compound  symmetry  functional  lattice parameter along the a axis [Å]  cell length b [Å]  unit-cell parameter c [Å]
HfN6Ti3Zr2  P1  r²SCAN  3.119  6.239  6.994